Calculated properties

| Crystal | Space group | Functional | Result |
|---|---|---|---|
| NiSn | P63/mmc | DFT (r2SCAN) | absorption of a small sphere in water (400 to 700 nm) 15 μm²/μm³; absorption of a small sphere in water (700 to 1350 nm) 6.0 μm²/μm³ |
| Pd9Ga2Te | P4/mmm | DFT (r2SCAN) | reflectance (450 nm) 63 %; reflectance (550 nm) 64 %; reflectance (633 nm) 64 %; reflectance (650 nm) 64 % |